Calculated properties

When Ta2RuCoSi2 [R-3m] is calculated with PET-OMat-S (machine-learned potential) (remark: without LO-TO splitting), the top optical phonon is 321 cm-1. When the (10-10) Cu2Sb3 surface [R-3c, rhombohedral] (thickness t = 8.1 Å) is calculated with HISS, the computed band gap is 0.0 eV.